| compound | space group | functional | computed energy gap [eV] |
|---|---|---|---|
| Cs2HgU3S8 | Cm | HSE06 | 1.17 |
| silver molybdenum chloride (Ag3MoCl8) | C222 | r2SCAN+U+rVV10 | 0.00 |
| LaCo3 intermetallic | Pmmn | HSE06 | 0.00 |
| Zr3Co2Rh | Cmmm | r2SCAN | 0.00 |
| SrAg6Zn2 | P4/mmm | r2SCAN | 0.00 |
| V3Se2S4 | P3m1 | r2SCAN+rVV10 | 0.05 |
| CsCuInBr6 | P1 | HSE06 | 1.95 |
| C5H4N4O | P2_1/c | HSE06 | 4.21 |
| NbFe4Cu intermetallic | F-43m | r2SCAN | 0.00 |
| CuIrS2 | C2/m | HSE06 | 1.31 |
| C8H14Br2N2O2 | P21/c | r2SCAN+rVV10 | 4.41 |
| K2LiNbO4 | P21/c | HSE06 | 5.94 |
| magnesium indium fluoride (MgIn2F4) | I4/mmm | r2SCAN | 2.86 |
| thallium copper manganese telluride (Tl2Cu2MnTe4) | C2/m | HSE06 | 0.00 |
| AlGd2I2Si | P3m1 | HSE06 | 0.00 |
| chromium selenide (Cr3Se8) | R-3 | r2SCAN | 0.00 |